Calculated properties

Compound	Symmetry	Functional	Computed band gap E_g [eV]
MgLaGa	P-62m	PBEsol+U	0.00